Calculated properties

We ran SevenNet-l3i5 (machine-learned potential) on Li substituting for Ag in PtAgCu2 in P4/mmm (1 in 8) and found that its substitution energy E_sub is -0.44 eV.
When a neutral As vacancy in In4PAsSb2 in I-42m (32-atom cell) is calculated with r²SCAN+D3(BJ)-ATM, the calculated HOMO-LUMO energy gap ΔE_HL is 0.000 eV.